Computed values

compound, space group, theory, result
santite (KB5O6(OH)4·2H2O), -, r2SCAN+rVV10, "a-axis hole mass mh,a 7.6 m_e; hole effective mass along the b axis 14 m_e; hole effective mass along c 14 m_e"
Rb3Y2ScS6, C2/m, r2SCAN+rVV10, "a-axis hole mass mh,a 0.62 m_e; hole effective mass along the b axis 0.63 m_e; hole effective mass perpendicular to the ab plane 4.8 m_e"
C12H30I4N2, C2/m, r2SCAN+rVV10, effective mass of holes in a direction inclined at 32° to [10−1] 7.1 m_e; effective mass of holes in a direction inclined at 33° to [101] 10 m_e; hole effective mass along the b axis 21 m_e
SrPuBr6, R-3, r2SCAN+rVV10, mh (∥ ab) 7.5 m_e; hole effective mass along c 1.4 m_e